First-principles data

With PBE, we obtain for orthorhombic Er-Fe-Al compound ErFeAl (Amm2) an atomic volume of 18 A^3/atom.